{"formula": "GaAlS3", "sg": "Cc", "xc": "Meep, on r2SCAN with the gap of HSE06", "WGP ER (λ = 193 nm) [dB]": 35.6, "wire grid polarizer transmission (193 nm) [%]": 19}
{"formula": "InN", "xc": "Meep, on r2SCAN with the gap of HSE06", "WGP ER (λ = 193 nm) [dB]": 34.3, "wire grid polarizer transmission (193 nm) [%]": 28}
{"formula": "Pb2ScSbO6", "sg": "R3", "case": "gap: HSE06, wavelength: 193, period: 100, width: 30, height: 150", "xc": "an index that was given by hand", "remark": "with an index that was given by hand", "WGP ER (λ = 193 nm) [dB]": 51.2, "wire grid polarizer transmission (193 nm) [%]": 28, "n_film(193 nm)": 2.19, "film k at 193 nm": 1.19}
{"formula": "Ni3Rh8", "sg": "C2/m", "xc": "Meep, on r2SCAN", "WGP ER (λ = 193 nm) [dB]": 9.6, "wire grid polarizer transmission (193 nm) [%]": 26}
{"formula": "Nd2WO6", "sg": "P212121", "xc": "Meep, on r2SCAN+U with the gap of HSE06", "WGP ER (λ = 193 nm) [dB]": 46.0, "wire grid polarizer transmission (193 nm) [%]": 28}
{"formula": "LaBiBr6", "sg": "P-6", "xc": "Meep, on r2SCAN with the gap of HSE06", "WGP ER (λ = 193 nm) [dB]": 17.9, "wire grid polarizer transmission (193 nm) [%]": 33}
{"formula": "ZnFe2S3", "sg": "Cmc21", "xc": "Meep, on r2SCAN with the gap of HSE06", "WGP ER (λ = 193 nm) [dB]": 31.2, "wire grid polarizer transmission (193 nm) [%]": 31}
{"formula": "PbV2O6", "sg": "C2/m", "case": "gap: HSE06, wavelength: 193, period: 100, width: 30, height: 150", "xc": "Meep, on r2SCAN with the gap of HSE06", "WGP ER (λ = 193 nm) [dB]": 38.2, "wire grid polarizer transmission (193 nm) [%]": 25}
{"formula": "Si7Se12S2", "sg": "I-4", "xc": "Meep, on r2SCAN with the gap of HSE06", "WGP ER (λ = 193 nm) [dB]": 49.7, "wire grid polarizer transmission (193 nm) [%]": 27}
{"formula": "Zn3TiSn2N6", "sg": "Pmc21", "xc": "Meep, on r2SCAN with the gap of HSE06", "WGP ER (λ = 193 nm) [dB]": 35.2, "wire grid polarizer transmission (193 nm) [%]": 24}
{"formula": "Ga11Ti2V11O48", "sg": "P1", "xc": "Meep, on r2SCAN with the gap of HSE06", "WGP ER (λ = 193 nm) [dB]": 54.6}
{"formula": "Na2SrS2", "sg": "P-3m1", "xc": "Meep, on r2SCAN with the gap of HSE06", "WGP ER (λ = 193 nm) [dB]": 35.1, "wire grid polarizer transmission (193 nm) [%]": 28}
{"formula": "ilmenite-type NiTiO3", "xc": "Meep, on r2SCAN+U with the gap of HSE06", "WGP ER (λ = 193 nm) [dB]": 34.0, "wire grid polarizer transmission (193 nm) [%]": 27}
{"formula": "Ga2AlV3O12", "sg": "P-1", "xc": "Meep, on r2SCAN with the gap of HSE06", "WGP ER (λ = 193 nm) [dB]": 43.4, "wire grid polarizer transmission (193 nm) [%]": 28}
{"formula": "Sn7Te3S10Cl8", "sg": "P1", "case": "gap: HSE06, wavelength: 193, period: 100, width: 30, height: 150", "xc": "Meep, on r2SCAN+rVV10 with the gap of HSE06", "WGP ER (λ = 193 nm) [dB]": 35.5, "wire grid polarizer transmission (193 nm) [%]": 26}
{"formula": "FePdAs", "sg": "P21/m", "case": "gap: HSE06, wavelength: 193, period: 100, width: 30, height: 150", "xc": "Meep, on r2SCAN", "WGP ER (λ = 193 nm) [dB]": 21.9, "wire grid polarizer transmission (193 nm) [%]": 29}
{"formula": "Sc4Ga4Ti7GeNb4Sb4O48", "sg": "Cm", "xc": "Meep, on r2SCAN with the gap of HSE06", "WGP ER (λ = 193 nm) [dB]": 47.4}
{"formula": "BiCu2O4", "sg": "P2/m", "xc": "Meep, on r2SCAN+U with the gap of HSE06", "WGP ER (λ = 193 nm) [dB]": 24.5, "wire grid polarizer transmission (193 nm) [%]": 33}
{"formula": "LiGaS2", "sg": "Pna21", "xc": "Meep, on r2SCAN with the gap of HSE06", "WGP ER (λ = 193 nm) [dB]": 41.1, "wire grid polarizer transmission (193 nm) [%]": 18}
{"formula": "Gd4MgRu", "sg": "F-43m", "xc": "Meep, on r2SCAN", "WGP ER (λ = 193 nm) [dB]": 10.6, "wire grid polarizer transmission (193 nm) [%]": 24}
{"formula": "CuNbO3", "sg": "R3c", "xc": "Meep, on r2SCAN+U with the gap of HSE06", "WGP ER (λ = 193 nm) [dB]": 34.7, "wire grid polarizer transmission (193 nm) [%]": 25}
{"formula": "Ni2FeS2", "sg": "C2", "case": "gap: HSE06, wavelength: 193, period: 100, width: 30, height: 150", "xc": "Meep, on r2SCAN", "WGP ER (λ = 193 nm) [dB]": 31.3, "wire grid polarizer transmission (193 nm) [%]": 27}
{"formula": "Y2IrAlH12", "sg": "R3m", "case": "gap: HSE06, wavelength: 193, period: 100, width: 30, height: 150", "xc": "Meep, on r2SCAN with the gap of HSE06", "WGP ER (λ = 193 nm) [dB]": 33.1, "wire grid polarizer transmission (193 nm) [%]": 27}
{"formula": "NdN", "sg": "R3m", "xc": "Meep, on r2SCAN with the gap of HSE06", "WGP ER (λ = 193 nm) [dB]": 37.7, "wire grid polarizer transmission (193 nm) [%]": 21}
{"formula": "Ca4Gd4Ti4Ta3NbO28", "sg": "P2/m", "xc": "Meep, on r2SCAN with the gap of HSE06", "WGP ER (λ = 193 nm) [dB]": 39.4, "wire grid polarizer transmission (193 nm) [%]": 29}
{"formula": "GaSb3O6", "sg": "P21/c", "xc": "Meep, on r2SCAN+rVV10 with the gap of HSE06", "WGP ER (λ = 193 nm) [dB]": 40.4, "wire grid polarizer transmission (193 nm) [%]": 27}
{"formula": "SrBi2O4", "sg": "Pbam", "xc": "Meep, on r2SCAN+rVV10 with the gap of HSE06", "WGP ER (λ = 193 nm) [dB]": 51.3, "wire grid polarizer transmission (193 nm) [%]": 28}
{"formula": "CoRuPS", "sg": "Pmn21", "xc": "Meep, on r2SCAN", "WGP ER (λ = 193 nm) [dB]": 24.6, "wire grid polarizer transmission (193 nm) [%]": 30}
{"formula": "SnW2O8", "sg": "C2/c", "xc": "Meep, on r2SCAN+U with the gap of HSE06", "WGP ER (λ = 193 nm) [dB]": 36.4, "wire grid polarizer transmission (193 nm) [%]": 24}
{"formula": "SbOCl", "sg": "P4/nmm", "xc": "Meep, on r2SCAN+rVV10 with the gap of HSE06", "WGP ER (λ = 193 nm) [dB]": 30.2, "wire grid polarizer transmission (193 nm) [%]": 27}
{"formula": "K3Y2ScS6", "sg": "C2/m", "xc": "Meep, on r2SCAN with the gap of HSE06", "WGP ER (λ = 193 nm) [dB]": 39.5, "wire grid polarizer transmission (193 nm) [%]": 28}
{"formula": "YScSbSe", "sg": "R3m", "case": "gap: HSE06, wavelength: 193, period: 100, width: 30, height: 150", "xc": "Meep, on r2SCAN", "WGP ER (λ = 193 nm) [dB]": 22.3, "wire grid polarizer transmission (193 nm) [%]": 29}